DFT results

BaSrLuBiO6 (F-43m) was studied in DFT (r2SCAN) (remark: doubtful: the cell and its end members may not have kept one structure), where its energy of mixing from Ba2LuBiO6 and Sr2LuBiO6 in the Fm-3m structure equals 2.722 meV/atom.